First-principles data

When BaIrSbO6 (space group P312) is calculated with BLYP, the calculated largest eigenvalue gap in the neighborhood of the Fermi level is 1.983 eV and the calculated ε(lowest unoccupied) − ε(highest occupied) is 0.000 eV.
When a neutral C vacancy defect (next to 6 Ta) in V2HfTa2C5 (space group R3m) (40-atom cell, from the pure elements) is calculated with r2SCAN meta-GGA, the defect formation energy is 0.80 eV.
When the Ba2SnTe3(11-20) surface (space group P-3m1) (9.5 Å film) is calculated with DFT (PBEsol), the electron affinity (EA) is 2.59 eV.
When the MgNi4As2(001) surface (space group P4_2/mnm) (3.7 Å film) is calculated with r²SCAN+rVV10, the work function Φ is 4.59 eV.
We ran DFT (PBEsol) on Zr2AsN (space group P4/mmm) and found that its Debye temperature from elastic constants is 470.6 K.
We ran r2SCAN meta-GGA on the (100) surface of NbW2Mo3 (space group Cmmm) (9.0 Å film) and found that its density of states within about 0.2 eV of the Fermi energy is 0.678 states/eV per atom.
We ran r2SCAN meta-GGA on Ba3SrCa2Pd3Ag3 (space group C2) and found that its polycrystalline transverse sound velocity is 1.647 km s⁻¹ and its Debye temperature from elastic constants is 176.7 K.
We ran HSE06 hybrid DFT on W substituting for Si in In2Si2O7 (space group C2/m) (1 in 6) and found that its calculated largest eigenvalue gap in the neighborhood of the Fermi level is 3.567 eV, its calculated ε(lowest unoccupied) − ε(highest occupied) is 0.298 eV, its net μ_spin per cell is 2 μB and its largest on-site spin moment is 1.422 μB.
When a freestanding sheet of WMoS2Te2 (space group P2/m) (1 layer) is calculated with HSE06+D3 (remark: doubtful), the E_vac − E_VBM is 4.76 eV.
When neutral O at an interstitial site in Sc2S (space group P4/nmm) (24-atom cell) is calculated with r2SCAN meta-GGA, the maximum change in position of a host atom is 0.239 angstrom.
When the TiW3(010) surface (space group Immm) (6.6 Å film) is calculated with r2SCAN meta-GGA, the density of states within about 0.2 eV of the Fermi energy is 1.059 states/eV per atom.
We ran BEEF-vdW on the double perovskite Ba2YMoO6(110) surface (5.9 Å film) and found that its density of states within about 0.2 eV of the Fermi energy is 0.615 states/eV per atom.